First-principles data

compound; space group; system; functional; theoretical lowest direct bandgap [eV]
cubic LuF3 (lutetium trifluoride); Pm-3m, No. 221; uniaxial strain ∥ [001]: +1.2%; r2SCAN+D4; 6.677